{"formula": "CaAl2As2O7", "sg": "R32, rhombohedral", "xc": "r2SCAN", "largest shear thickness coupling k2 [%]": 1.8, "largest clamped film e31f [C/m²]": 0.34, "largest harvesting figure [GPa]": 1.6}
{"formula": "CaLa2Te4", "sg": "I-42d", "xc": "r²SCAN+rVV10 and r²SCAN", "largest shear thickness coupling k2 [%]": 1.9, "largest clamped film e31f [C/m²]": 0.39, "largest harvesting figure [GPa]": 0.75}
{"formula": "CuMg2GaS4", "sg": "I-42m, tetragonal", "xc": "r2SCAN", "largest shear thickness coupling k2 [%]": 3.1, "largest clamped film e31f [C/m²]": 0.28, "largest harvesting figure [GPa]": 1.2}
{"formula": "Sr2MnGe2O7 melilite", "xc": "r²SCAN+U and HSE06", "largest shear thickness coupling k2 [%]": 0.0, "largest clamped film e31f [C/m²]": 0.08, "largest harvesting figure [GPa]": 0.1}
{"formula": "zinc-blende MnSe", "sg": "F-43m, cubic", "xc": "r²SCAN and HSE06", "largest shear thickness coupling k2 [%]": 0.5, "largest clamped film e31f [C/m²]": 0.09, "largest harvesting figure [GPa]": 0.13}
{"formula": "Cs2Te3", "sg": "Cmc2_1, orthorhombic", "xc": "r²SCAN+rVV10 and r²SCAN", "largest shear thickness coupling k2 [%]": 7.9, "largest clamped film e31f [C/m²]": 0.25, "largest harvesting figure [GPa]": 0.66}
{"formula": "SbB3O6", "sg": "C2, monoclinic", "xc": "r2SCAN", "largest shear thickness coupling k2 [%]": 15.7, "largest clamped film e31f [C/m²]": 0.59, "largest harvesting figure [GPa]": 3.0}
{"formula": "V3W(PO4)6", "sg": "P1", "xc": "r²SCAN+U and HSE06", "largest shear thickness coupling k2 [%]": 1.4, "largest clamped film e31f [C/m²]": 0.46, "largest harvesting figure [GPa]": 2.0}
{"formula": "Mg2CdS3", "sg": "Fdd2, orthorhombic", "xc": "r2SCAN", "largest shear thickness coupling k2 [%]": 4.8, "largest clamped film e31f [C/m²]": 0.32, "largest harvesting figure [GPa]": 1.6}
{"formula": "zinc-blende AlAs", "sg": "F-43m, cubic", "xc": "r2SCAN", "largest shear thickness coupling k2 [%]": 0.1, "largest clamped film e31f [C/m²]": 0.07, "largest harvesting figure [GPa]": 0.1}
{"formula": "MoTe2", "sg": "P-6m2", "xc": "r²SCAN+rVV10 and r²SCAN", "largest shear thickness coupling k2 [%]": 1.1, "largest clamped film e31f [C/m²]": 0.38, "largest harvesting figure [GPa]": 0.8}
{"formula": "half-Heusler HfRhSb", "xc": "r2SCAN", "largest shear thickness coupling k2 [%]": 0.4, "largest clamped film e31f [C/m²]": 0.26, "largest harvesting figure [GPa]": 0.37}
{"formula": "Ca2VO4", "sg": "I-42d, tetragonal", "xc": "r²SCAN+U and HSE06", "largest shear thickness coupling k2 [%]": 1.3, "largest clamped film e31f [C/m²]": 0.42, "largest harvesting figure [GPa]": 2.2}
{"formula": "NaI3O8", "sg": "P-4", "xc": "r2SCAN", "largest shear thickness coupling k2 [%]": 23.3, "largest clamped film e31f [C/m²]": 0.84, "largest harvesting figure [GPa]": 6.1}
{"formula": "ordered Ba0.25Sr2.75AlO4F", "sg": "P422, tetragonal", "xc": "r2SCAN", "largest shear thickness coupling k2 [%]": 0.0, "largest clamped film e31f [C/m²]": 0.04, "largest harvesting figure [GPa]": 0.01}
{"formula": "Mg2ScSbO6", "sg": "R3, rhombohedral", "xc": "r2SCAN", "largest shear thickness coupling k2 [%]": 0.6, "largest clamped film e31f [C/m²]": 0.39, "largest harvesting figure [GPa]": 1.4}